{"formula": "RaNi2F6", "sg": "P-31m", "xc": "r2SCAN+U", "D_calc [g/cm^3]": 5.34, "formation energy with respect to competing phases [meV/atom]": 35}
{"formula": "Lu2O5Zr", "sg": "No. 63", "xc": "r²SCAN", "D_calc [g/cm^3]": 7.24, "formation energy with respect to competing phases [meV/atom]": 37, "cohesion energy [eV per atom]": 7.36}
{"formula": "Ge5Te6", "sg": "No. 166", "xc": "HSE", "D_calc [g/cm^3]": 6.17, "formation energy with respect to competing phases [meV/atom]": 53}
{"formula": "CoGa3GeY", "sg": "No. 107", "xc": "r²SCAN", "D_calc [g/cm^3]": 6.90, "formation energy with respect to competing phases [meV/atom]": 15, "cohesion energy [eV per atom]": 4.02, "density of states at the Fermi level [per eV per atom]": 0.25}
{"formula": "Cu3In3O8", "sg": "P-1", "xc": "r2SCAN+rVV10", "D_calc [g/cm^3]": 6.30, "formation energy with respect to competing phases [meV/atom]": 222, "cohesion energy [eV per atom]": 4.23}
{"formula": "GaS", "sg": "No. 166", "measured": "GaS (hexagonal, P63/mmc): density 3.75 g/cm³", "xc": "r2SCAN+rVV10", "D_calc [g/cm^3]": 3.91, "formation energy with respect to competing phases [meV/atom]": 6, "cohesion energy [eV per atom]": 3.82}
{"formula": "cation-ordered orthorhombic N2TiZn", "xc": "r²SCAN", "D_calc [g/cm^3]": 4.90, "formation energy with respect to competing phases [meV/atom]": -57, "cohesion energy [eV per atom]": 5.00}
{"formula": "FNa2S2V", "sg": "No. 164", "xc": "r2SCAN+rVV10", "D_calc [g/cm^3]": 3.13, "formation energy with respect to competing phases [meV/atom]": 22, "cohesion energy [eV per atom]": 4.24}
{"formula": "Ba3CoO5", "sg": "P4/ncc", "xc": "r²SCAN", "D_calc [g/cm^3]": 5.90, "formation energy with respect to competing phases [meV/atom]": -13, "cohesion energy [eV per atom]": 5.17}
{"formula": "AsBe2P3Sn2", "sg": "No. 5", "xc": "r2SCAN+rVV10", "D_calc [g/cm^3]": 4.34, "formation energy with respect to competing phases [meV/atom]": 2, "cohesion energy [eV per atom]": 3.84}
{"formula": "Heusler AlCo2Hf", "xc": "r²SCAN", "D_calc [g/cm^3]": 9.83, "formation energy with respect to competing phases [meV/atom]": -71, "cohesion energy [eV per atom]": 5.42, "density of states at the Fermi level [per eV per atom]": 0.23}
{"formula": "LaNiZn11", "sg": "No. 12", "xc": "r²SCAN", "D_calc [g/cm^3]": 7.64, "formation energy with respect to competing phases [meV/atom]": 63, "cohesion energy [eV per atom]": 2.15, "density of states at the Fermi level [per eV per atom]": 0.35}
{"formula": "AlSr2", "sg": "No. 12", "xc": "optB86b-vdW", "D_calc [g/cm^3]": 2.75, "formation energy with respect to competing phases [meV/atom]": 38, "density of states at the Fermi level [per eV per atom]": 1.08}
{"formula": "AuNaO2", "sg": "No. 63", "xc": "r2SCAN+rVV10", "D_calc [g/cm^3]": 7.38, "formation energy with respect to competing phases [meV/atom]": 63, "cohesion energy [eV per atom]": 3.52}
{"formula": "NaO8Ta3", "sg": "No. 72", "xc": "r²SCAN", "D_calc [g/cm^3]": 8.70, "formation energy with respect to competing phases [meV/atom]": 8, "cohesion energy [eV per atom]": 6.99}
{"formula": "CoTc8", "sg": "No. 139", "xc": "r²SCAN", "D_calc [g/cm^3]": 11.20, "formation energy with respect to competing phases [meV/atom]": 86, "cohesion energy [eV per atom]": 6.00, "density of states at the Fermi level [per eV per atom]": 0.94}
{"formula": "AlBCu2Se4", "sg": "No. 82", "xc": "r2SCAN+rVV10", "D_calc [g/cm^3]": 5.26, "formation energy with respect to competing phases [meV/atom]": 31, "cohesion energy [eV per atom]": 4.08}
{"formula": "Al6Ni5", "sg": "No. 164", "xc": "r²SCAN", "D_calc [g/cm^3]": 5.47, "formation energy with respect to competing phases [meV/atom]": 18, "cohesion energy [eV per atom]": 4.72, "density of states at the Fermi level [per eV per atom]": 0.41}
{"formula": "Sc8ZrN6", "sg": "R-3", "xc": "r²SCAN", "D_calc [g/cm^3]": 4.16, "formation energy with respect to competing phases [meV/atom]": 30, "cohesion energy [eV per atom]": 6.18, "density of states at the Fermi level [per eV per atom]": 0.33}
{"formula": "F4Ga2MnO2", "sg": "No. 136", "xc": "r²SCAN", "D_calc [g/cm^3]": 5.02, "formation energy with respect to competing phases [meV/atom]": 96, "cohesion energy [eV per atom]": 4.51}
{"formula": "O6Sn3W", "sg": "No. 15", "xc": "r2SCAN+rVV10", "D_calc [g/cm^3]": 6.54, "formation energy with respect to competing phases [meV/atom]": 160, "cohesion energy [eV per atom]": 5.26}
{"formula": "Ga2Pt2Zn", "sg": "No. 164", "xc": "r2SCAN+rVV10", "D_calc [g/cm^3]": 12.37, "formation energy with respect to competing phases [meV/atom]": 6, "cohesion energy [eV per atom]": 4.62, "density of states at the Fermi level [per eV per atom]": 0.27}
{"formula": "O12Sb5Y3", "sg": "No. 217", "xc": "r²SCAN", "D_calc [g/cm^3]": 5.65, "formation energy with respect to competing phases [meV/atom]": -42, "cohesion energy [eV per atom]": 5.37}
{"formula": "Mg3Ga2Se6", "sg": "C2", "xc": "r²SCAN", "D_calc [g/cm^3]": 4.00, "formation energy with respect to competing phases [meV/atom]": 30, "cohesion energy [eV per atom]": 3.46}